formula & space group & method & remark & top zone-centre optical mode [cm⁻¹] \\
\hline
K3RbPbP2 & R3m & PET-MAD-S 1.6 (machine-learned potential) & without LO-TO splitting & 219 \\